Simulation summary

With PBEsol, we obtain for Al5BN3As3 in Cm, no. 8 (at 3 GPa) a density of 4.033 g/cm³, a mean distance to the nearest neighbour of 1.970 Å and a mean distance from the As site to its 4 nearest neighbours of 2.500 Å.
With PBEsol, we obtain for Cs2NaCoF6 (cesium sodium cobalt fluoride) in Fm-3m, no. 225 a density of 4.751 g/cm³, a mean distance to the nearest neighbour of 2.209 Å and a lattice constant a of 8.642 Å.
With PBE, we obtain for carbon dioxide in P6222, no. 180 a density of 2.958 g/cm³, a mean distance to the nearest neighbour of 1.397 Å, a lattice constant a of 4.287 Å, a lattice constant c of 4.657 Å and a mean distance from the C site to its 4 nearest neighbours of 1.397 Å. As measured, CO2 (solid, Pa-3) has a density of 1.56 g/cm³ (solid).
Calculations on AlB3N4 in P-43m with r2SCAN yield a density of 3.431 g/cm³, a mean distance to the nearest neighbour of 1.639 Å, a lattice constant a of 3.823 Å and a mean distance from the N site to its 4 nearest neighbours of 1.658 Å.